With DFT-r2SCAN, we obtain for rhombohedral Ca₃WO₆ (calcium tungsten oxide) [R3̄] (+2% biaxial strain in the (0001) plane) an energy difference ΔE with respect to the unstrained lattice of 6.099 meV per atom and a mean in-plane stress (negative in compression) of 3.627 GPa. With MACE-MPA-0+D3(BJ) (machine-learned potential), we obtain for BiSeCl [Pnma] (+3.38% shear strain between [010] and [001]) an energy difference ΔE with respect to the unstrained lattice of 1.384 meV per atom and a shear stress of 0.485 GPa. With MACE-MPA-0 (machine-learned potential), we obtain for CdSnO3 [C2/m] (-2.4% uniaxial strain along [010]) an energy difference ΔE with respect to the unstrained lattice of 4.214 meV per atom and a longitudinal stress in uniaxial tension (+) or compression (−) of -4.028 GPa. Calculations on orthorhombic intermetallic WMo [Cmme] (+1.6% biaxial strain in the (001) plane) with EAM (force field) yield an energy difference ΔE with respect to the unstrained lattice of 12.10 meV per atom and a mean in-plane stress (negative in compression) of 7.459 GPa. Calculations on IrCo3Si4 [R3] (-1% uniaxial strain along [0001]) with DFT-PBE yield an energy difference ΔE with respect to the unstrained lattice of 1.098 meV per atom and a longitudinal stress in uniaxial tension (+) or compression (−) of -3.009 GPa. Calculations on Ruddlesden-Popper SnSr₂O₄ [I4/mmm] (-0.75% biaxial strain in the (001) plane) with rigid-ion Morse (force field) yield an energy difference ΔE with respect to the unstrained lattice of 1.248 meV per atom and a mean in-plane stress (negative in compression) of -1.810 GPa. Calculations on rhombohedral ZnHgSSe [R3m] (+1.5% biaxial strain in the (0001) plane) with DFT (LDA) yield an energy difference ΔE with respect to the unstrained lattice of 3.666 meV per atom and a mean in-plane stress (negative in compression) of 1.674 GPa. Calculations on AuCu2I3 [P3m1] (+1.2% uniaxial strain along [11-20]) with PET-OMat-S (machine-learned potential) yield an energy difference ΔE with respect to the unstrained lattice of 0.400 meV per atom and a longitudinal stress in uniaxial tension (+) or compression (−) of 0.349 GPa.